Calculated properties

Sn3GeO8 (P2), In(Sn) (site 2 of 3), 1 in every 6 substituted by GGA-PBEsol → calculated widest band gap in the vicinity of the Fermi level 1.245 eV, calculated E_gap (HOMO-LUMO) 0.000 eV